Simulation summary

Crystal; Space group; Functional; Saturation magnetisation μ_0M_s [T]; Electron spin polarisation at εF [%]
Zr5Au3S; P63/mcm; r2SCAN meta-GGA; 0.050; -12
Y6ScPd3; Cmc2_1; r2SCAN meta-GGA; 0.014; 7